At the SOGGA level, monoclinic Pb2Sn6Se5S3 [Cm, monoclinic] (remark: doubtful: it includes the strain energy of another functional's geometry) shows an energy of mixing from PbSn3S4 and PbSn3Se4 in the Pm structure of 10.66 meV/atom.